## PbTlTeCl (#160)
DFT-HSE06 results
calculated VBM–CBM gap: 1.39 eV

## 4H-SiC (#186), +0.8% uniaxial deformation along [11-20]
ωB97X results
calculated VBM–CBM gap: 8.13 eV
measured: unstrained SiC (4H, P63mc): band gap 3.23 eV (approximate)

## SnHfO4 (#65)
GW (G₀W₀@HSE06) results
calculated VBM–CBM gap: 4.70 eV

## Mg2Ge4S3Se3 (#8)
r2SCANh+SOC results
calculated VBM–CBM gap: 1.07 eV

## BiCsS2 (#160)
r2SCAN+D4 results
calculated VBM–CBM gap: 1.52 eV
measured: BiCsS2 (β, CsSbS2 type, P21/c): band gap 1.43 eV

## GeTeH2 (#8)
DFT-HSE06 results
calculated VBM–CBM gap: 2.31 eV

## ZnAu (#51)
HSE12s results
calculated VBM–CBM gap: 0.00 eV
measured: ZnAu (CsCl type, Pm-3m): band gap 0 eV (a metal, no gap)

## AlGa2InAs4 (#8)
DD-r2SCANH results
calculated VBM–CBM gap: 1.41 eV

## Zn2KRbAs2 (#164)
PBE0 results
calculated VBM–CBM gap: 1.75 eV

## In5As4Sb (#160), -0.75% uniaxial deformation along [11-20]
DFT-HSE06 results
calculated VBM–CBM gap: 0.00 eV

## Zn3Si (Pmm2)
HISS results
calculated VBM–CBM gap: 0.00 eV

## TaInO4 (#109)
DFT (LDA) results
calculated VBM–CBM gap: 2.58 eV

## Cu2MgBaP2 (#164), under biaxial strain of +1% in the (11-20) plane
LDA (VWN) results
calculated VBM–CBM gap: 0.00 eV

## ThLaN2I (#11), under 2 GPa
optB88-vdW results
calculated VBM–CBM gap: 2.10 eV

## α-GeTe
DFT-PBEsol results
calculated VBM–CBM gap: 0.40 eV
measured: optical gap 0.8 eV (crystalline, approximate absorption edge, probably Burstein-shifted above the true gap)

## Ag2GeTe2Se (#36), same cell size and shape as Ag2GeTe2S
GW (G₀W₀@r2SCAN) results
calculated VBM–CBM gap: 0.77 eV

## Zr4CN (#65), under biaxial strain of -1% in the (010) plane
HSEsol results
calculated VBM–CBM gap: 0.00 eV

## InPS3 (#12)
r2SCAN+D3(BJ) results
calculated VBM–CBM gap: 0.60 eV

## wurtzite BeTe
DFT-PBEsol results
calculated VBM–CBM gap: 2.10 eV
measured: BeTe (zinc blende, F-43m): band gap 2.8 eV (300 K, indirect, optical reflection)

## VSeBr (P21/m)
SOGGA11-X results
calculated VBM–CBM gap: 2.46 eV

## Al3W8B (#89)
DFT-HSE06 results
calculated VBM–CBM gap: 0.00 eV

## TiGe (P-6m2)
DFT-HSE06 results
calculated VBM–CBM gap: 0.00 eV

## Ga2O3 (#60), +1% biaxial (010) strain at constant perpendicular cell length
DSH results
calculated VBM–CBM gap: 5.26 eV
measured: unstrained Ga2O3 (C2/m): band gap 4.9 eV (bulk)

## tetragonal Fe2B, under 8 GPa
SOGGA results
calculated VBM–CBM gap: 0.00 eV
measured: Fe2B (I4/mcm) at ambient pressure: band gap 0 eV (a metal, no gap)